| compound | symmetry | system | theory | remark | result |
|---|---|---|---|---|---|
| monoclinic Al$_3$InO$_6$ | Cm, #8 | -2.25% biaxial strain in the (100) plane | GGA-PBEsol | - | m$_h$* (harmonic average over directions) 2.961 mₑ; elastic strain energy 10.15 meV/atom; mean in-plane stress (negative in compression) -6.751 GPa |
| GaAl7N8 | Pmm2 | +0.5% uniaxial strain along [001] | GGA-PBEsol | - | m$_e$* 0.37 mₑ |
| perovskite FeO$_3$Sr | - | spins alternating (001) planes | GGA-PBEsol | doubtful | density of states within about 0.4 eV of the Fermi energy 0.308 states/eV per atom |
| WGeTi | C2/m | - | GGA-PBE | doubtful: it includes the strain energy of another functional's geometry | ΔH$_f$ -0.16 eV per atom |